Calculated properties

rev-vdW-DF2 gives an ordered monolayer of the alkyne C8H6 (R-C≡CH → RCC* + ½ H2, R = phenyl) on clean Ta(110) single-crystal surface (surface density 3.72 molecules per nm², 2 in each cell) (remark: this kind of calculation missed its lab check; such tilts were far too large) an avg. tail tilt vs. surface normal of 25.5 degrees.
rev-vdW-DF2 predicts that an ordered monolayer of the carboxylic acid C12H25NO2 (R-COOH → RCOO* + H*, R = 11-aminoundecyl, H* on a surface anion) on uncoated rutile-phase SnO2(110) (surface density 4.66 molecules per nm², 2 in each cell) (remark: this kind of calculation missed its lab check; sensitive to the slab's thickness; such tilts were far too large; not every molecule is bonded to the surface; protons moved, so the layer isn't quite the equation's product) has an avg. tail tilt vs. surface normal of 38.5 degrees.
rev-vdW-DF2 gives an ordered monolayer of the amine C8H19N (R-NH2 → RNH2*, R = octyl) on pristine RuAl(110) (surface density 5.32 molecules per nm², 2 in each cell) (remark: this kind of calculation missed its lab check; r2SCAN+rVV10's magnetism here may be an artefact; such tilts were far too large) an avg. tail tilt vs. surface normal of 19.5 degrees.
rev-vdW-DF2 gives an ordered monolayer of the phosphonic acid C4H11O3P (R-PO(OH)2 → RPO3H* + ½ H2, R = butyl) on pristine TiC(100) (surface density 3.06 molecules per nm², 2 in each cell) (remark: this kind of calculation missed its lab check; such tilts were far too large) an avg. tail tilt vs. surface normal of 70 degrees.
rev-vdW-DF2 predicts that an ordered monolayer of the thiol C11H24OS (R-SH → RS* + ½ H2, R = 11-hydroxyundecyl) on bare NiAl(110) (3.46 molecules per nm², 2 per cell) (remark: this kind of calculation missed its lab check; such tilts were far too large) has an avg. tail tilt vs. surface normal of 54 degrees.
rev-vdW-DF2 predicts that an ordered monolayer of the carboxylic acid C7HF5O2 (R-COOH → RCOO* + H*, R = pentafluorophenyl, H* on a surface anion) on bare AlN(10-10) (2.59 molecules per nm², 2 per cell) (remark: this kind of calculation missed its lab check; such tilts were far too large) has an avg. tail tilt vs. surface normal of 26.5 degrees.
rev-vdW-DF2 predicts that an ordered monolayer of the carboxylic acid C13H26O2 (R-COOH → RCOO* + ½ H2, R = dodecyl) on bare WC(0001), ending in W (surface density 5.47 molecules per nm², 2 in each cell) (remark: this kind of calculation missed its lab check; such tilts were far too large; a carboxylate has bent over, and binds through its carbon too) has an avg. tail tilt vs. surface normal of 28 degrees.
rev-vdW-DF2 predicts that an ordered monolayer of the sulfonic acid C8H18O3S (R-SO3H → RSO3* + H*, R = octyl, H* on a surface anion) on bare wurtzite ZnO(10-10) (2.39 molecules per nm², 2 per cell) (remark: this kind of calculation missed its lab check; such tilts were far too large) has an avg. tail tilt vs. surface normal of 61.5 degrees.
rev-vdW-DF2 predicts that an ordered monolayer of the alcohol C4H10O (R-OH → RO* + H*, R = butyl, H* on a surface anion) on bare rutile GeO2(110) (4.2 molecules per nm², 3 per cell) (remark: this kind of calculation missed its lab check; sensitive to the slab's thickness; such tilts were far too large; protons moved, so the layer isn't quite the equation's product) has an avg. tail tilt vs. surface normal of 34.7 degrees.
rev-vdW-DF2 predicts that an ordered monolayer of the alcohol C12H26O (R-OH → RO* + H*, R = dodecyl, H* on a surface anion) on pristine RuO2(110) (surface density 3.4 molecules per nm², 2 in each cell) (remark: this kind of calculation missed its lab check; r2SCAN+rVV10's magnetism here may be an artefact; such tilts were far too large; without spin, though the layer may be magnetic) has an avg. tail tilt vs. surface normal of 54 degrees.
rev-vdW-DF2 predicts that an ordered monolayer of the amine C12H27N (R-NH2 → RNH2*, R = dodecyl) on bare tetragonal SrTiO3(001), SrO-ended (surface density 4.95 molecules per nm², 3 in each cell) (remark: this kind of calculation missed its lab check; such tilts were far too large) has an avg. tail tilt vs. surface normal of 32.3 degrees.
rev-vdW-DF2 predicts that an ordered monolayer of the amine C10H6F17N (R-NH2 → RNH2*, R = 1H,1H,2H,2H-perfluorodecyl) on pristine (001) facet of monoclinic-phase ZrO2 (surface density 2.48 molecules per nm², 2 in each cell) (remark: this kind of calculation missed its lab check; such tilts were far too large; includes a rearrangement of the surface) has an avg. tail tilt vs. surface normal of 52 degrees.
rev-vdW-DF2 predicts that an ordered monolayer of the carboxylic acid C19H38O2 (R-COOH → RCOO* + H*, R = octadecyl, H* on a surface anion) on clean hexagonal La2O3(0001) slab (surface density 3.74 molecules per nm², 2 in each cell) (remark: this kind of calculation missed its lab check; such tilts were far too large; includes a rearrangement of the surface) has an avg. tail tilt vs. surface normal of 51 degrees.
rev-vdW-DF2 gives an ordered monolayer of the amine C6H7N (R-NH2 → RNH2*, R = phenyl) on tetragonal W2N of β-Mo2N type, bare (001) surface (surface density 3.64 molecules per nm², 2 in each cell) (remark: this kind of calculation missed its lab check; such tilts were far too large; a ring has leant over, and binds through its carbons) an avg. tail tilt vs. surface normal of 64 degrees.
rev-vdW-DF2 predicts that an ordered monolayer of the carboxylic acid C7HF5O2 (R-COOH → RCOO* + ½ H2, R = pentafluorophenyl) on clean Ni(111) single-crystal surface (surface density 3.85 molecules per nm², 2 in each cell) (remark: this kind of calculation missed its lab check; such tilts were far too large) has an avg. tail tilt vs. surface normal of 13.5 degrees.
rev-vdW-DF2 predicts that an ordered monolayer of the phosphonic acid C12H11O3P (R-PO(OH)2 → RPO3H* + ½ H2, R = biphenyl-4-yl) on clean Ru(0001) single-crystal surface (surface density 3.97 molecules per nm², 2 in each cell) (remark: this kind of calculation missed its lab check; such tilts were far too large) has an avg. tail tilt vs. surface normal of 17 degrees.
rev-vdW-DF2 predicts that an ordered monolayer of the aminosilane C11H19NSi (O-H* + R-SiMe2(NMe2) → O-SiMe2R* + HNMe2, R = benzyl) on 4H-SiC(0001), with one OH on each top Si atom (3.05 molecules per nm², 2 per cell) (remark: this kind of calculation missed its lab check; on the hexagonally stacked one of this polytype's two terraces; such tilts were far too large) has an avg. tail tilt vs. surface normal of 2.5 degrees.
rev-vdW-DF2 predicts that an ordered monolayer of the aminosilane C15H36N2Si (O-H* + R-SiMe2(NMe2) → O-SiMe2R* + HNMe2, R = 11-aminoundecyl) on hydroxylated (0001) surface of α-Al2O3 with a bridging OH coverage of 15.3 per nm² (surface density 2.56 molecules per nm², 2 in each cell) (remark: this kind of calculation missed its lab check; such tilts were far too large) has an avg. tail tilt vs. surface normal of 57.5 degrees.